Computed values

Q: What does HSE06 hybrid DFT give for a (101̄0)-oriented surface of hexagonal CuZr₆As₂ (P6̄2m, #189) (12.8 Å thick film)?
A: The calculated electronic band gap is 0.00 eV.

Q: What does HSE12 give for a (112̄0)-oriented surface of rhombohedral SnMgF₆ (R3̄, #148) (5.3 Å thick film) (remark: doubtful: the cells may differ in a second way, such as a distortion that only some of them made, so their differences needn't come from the stated change)?
A: The calculated lowest direct bandgap is 8.270 eV.

Task: estimate the HSE06 hybrid DFT result for orthorhombic AuYOSe (Cmme, #67).
Answer: calculated widest band gap in the vicinity of the Fermi level 1.303 eV and calculated energy of the lowest unoccupied state relative to the highest occupied state 1.303 eV

Q: What does r2SCAN meta-GGA give for rhombohedral Bi₃ScS₆ (R3̄, #148)?
A: The GH is 16.57 GPa, the E_Hill is 44.67 GPa, the elastic stiffness coefficient c11 is 68.89 GPa and the elastic stiffness coefficient c12 is 27.53 GPa.